ωB97M-V//ωB97X-D3(BJ) predicts that the gas-phase ion-pair formation e⁻ + CF3CH2OCF2CHF2 → CHF2CF2O⁻ + CF3CH2⁺ (rearranged) + e⁻ (parent molecule: 1,1,2,2-tetrafluoroethyl 2,2,2-trifluoroethyl ether) (remark: not checked against measurements) has a thermodynamic threshold (T = 0 K) of 8.54 eV.
r2SCAN predicts that a Ga atom (bonded to 4 O; 3.94 Å from the defect) at an O vacancy holding one H (charge -1; as H on metal; the missing O was bonded to 1 In and 3 Ga; nearest metals Ga at 1.8 Å, Ga at 2.2 Å, In at 2.2 Å, Ga at 2.4 Å and Ga at 3.0 Å) in amorphous In-Ga-Zn-O (In:Ga:Zn = 1:3:2) (remark: such values missed their lab check; a learned potential made the glass; metals trap two of the electrons, and in HSE06 such forms are almost never as stable as charge +1; includes a lasting rearrangement of the glass) has a ⁷¹Ga NMR quadrupolar coupling parameter C_Q of -17.1 MHz and an asymmetry parameter η of the electric field gradient tensor of 0.56.